| formula | space group | case | theory | remark | result |
|---|---|---|---|---|---|
| MnGe | P213 | at 10 GPa | GGA-PBEsol | - | lowest optical phonon at the zone centre (negative if imaginary) 151.1 cm⁻¹ |
| K2ScSbTeS3 | Pm | - | r²SCAN+rVV10 | doubtful | hole mass (harmonic mean over directions) 0.463 m_e |
| BaPt2Zn2 intermetallic | I4/mmm | - | HSE | without LO-TO splitting | top optical phonon 166 cm⁻¹ |
| Al6As5Sb | P-4m2 | - | HSE | doubtful | hole mass (harmonic mean over directions) 0.293 m_e |
| SrCuSn2Si (strontium copper tin silicide) | I4mm | with the lattice vectors of SrPtSn2Si | r²SCAN+rVV10 | - | density of states within about 0.2 eV of the Fermi level 0.195 states/eV per atom |
| AuInSn intermetallic | P6_3mc | - | SCAN+rVV10 | - | energy of formation -0.20 eV per atom |
| MgZnO2 (magnesium zinc oxide) | P3m1 | (0001) biaxial strain, ε = -2% | SCAN | - | energy relative to the unstrained cell 6.993 meV/atom; mean in-plane stress, positive in tension -4.653 GPa |
| CrNi5 intermetallic | Cmmm | - | HSE | - | calculated band gap 0.00 eV |